First-principles data

Formula & Space group & Case & Functional & Result \\
\hline
LaAu$_{2}$Zn$_{2}$ intermetallic & I4/mmm & - & r²SCAN & min. optical phonon freq. at Γ (imag. as negative) 50.54 1/cm \\
MgIn$_{2}$GeN$_{4}$ & I$\bar{4}$2m & -1.5% (100) biaxial strain, out-of-plane dimension fixed & PET-OMAD-S (machine-learned potential) & min. optical phonon freq. at Γ (imag. as negative) 135.0 1/cm \\
indium gallium telluride (InGaTe$_{2}$) & P3m1 & under biaxial strain of +1.2% in the (0001) plane & rVV10 & min. optical phonon freq. at Γ (imag. as negative) 18.52 1/cm \\
Al2NP & Pmn21 & - & PET-OMAD-S (machine-learned potential) & min. optical phonon freq. at Γ (imag. as negative) 112.1 1/cm \\
CoFI & P2$_{1}$/m & - & BEEF-vdW & min. optical phonon freq. at Γ (imag. as negative) 42.16 1/cm \\
CoPt$_{3}$Al$_{4}$ intermetallic & R3 & - & PET-OMat-S (machine-learned potential) & min. optical phonon freq. at Γ (imag. as negative) 92.51 1/cm \\
cesium tin lead antimonide (Cs$_{4}$Sn$_{3}$PbSb$_{4}$) & P3m1 & under biaxial strain of -1.6% in the (10$\bar{1}$0) plane & SevenNet-0 (machine-learned potential) & min. optical phonon freq. at Γ (imag. as negative) -37.04 1/cm \\
LuBS$_{3}$ & C2/m & - & GGA-PBEsol & min. optical phonon freq. at Γ (imag. as negative) 80.82 1/cm; ⟨ε$_{∞}$⟩ 8.105; directionally averaged long-wavelength refractive index 2.847 \\
ScInGa2N4 & P3m1 & at 1.5 GPa & GGA-PBEsol & min. optical phonon freq. at Γ (imag. as negative) 75.45 1/cm; isotropic average of the lattice thermal conductivity tensor at 300 K 47.74 W/m-K; lattice thermal conductivity perpendicular to the c axis at 300 K 59.10 W/m-K; c-axis phonon thermal conductivity κ$_{ph}$ at T = 300 K 25.02 W/m-K; directionally averaged lattice thermal conductivity at 300 K without isotope scattering 49.69 W/m-K \\
Zr$_{2}$TiSe$_{4}$Te$_{2}$ & C2/m & - & r²SCAN+D3(BJ) & min. optical phonon freq. at Γ (imag. as negative) 55.18 1/cm \\
Zr$_{2}$AgCd intermetallic & P4/mmm & - & SOGGA & min. optical phonon freq. at Γ (imag. as negative) 95.65 1/cm \\
rock-salt PbSe & Fm$\bar{3}$m & under biaxial strain of +1% in the (110) plane & rVV10 & min. optical phonon freq. at Γ (imag. as negative) 22.57 1/cm \\